Crystal, Symmetry, System, Functional, Remark, Result
Y3Pt, Pnma, "(001) surface, 16.1 Å film", vdW-DF2, -, work function Φ 3.70 eV
indium tantalate(100), Cmmm, 16.9-Å-thick slab, OFR2, -, ionization potential (IP) 6.60 eV
VRb2F2Cl4, C2/m, -, DFT-PBEsol, doubtful, conduction-band effective mass 7.54 m₀
UNi5, F-43m, "Cu substituting for Ni (16-fold site), 1 in 20", PBEsol+SOC, "doubtful: the moment doesn't fit the electron count, so bands are partly filled on this k-mesh", net spin magnetisation per cell 0.597 Bohr magnetons; largest local spin magnetic moment μ_spin 0.327 Bohr magnetons; largest orbital moment magnitude on any atom 0.261 Bohr magnetons
germanium disulfide, P42/nmc, "Pt replacing Ge, site fraction 1/8", DFT (LDA), -, calculated energy gap between occupied and unoccupied states 0.000 eV
MgRuIrGe, F-43m, "neutral Ge vacancy, 32-atom cell, from the pure elements", DFT-r2SCAN, -, E_form 4.84 eV
Sr2Rh2Ga3, C2/m, "Ru substituting for Rh, 1 in 8", GAM, doubtful: it includes the strain energy of another functional's geometry, substitutional energy 1.16 eV
NbRuP, Pnma, "(001) surface, 3.6 Å film", BEEF-vdW, -, calculated energy band gap 0.00 eV